DFT results

Aurivillius-phase SBT in Cmc2$_{1}$, #36, interstitial Ar atom
functional: DD-RSH-CAM
d$_{NN}$(Ar–O) at q = 0: 2.68 Å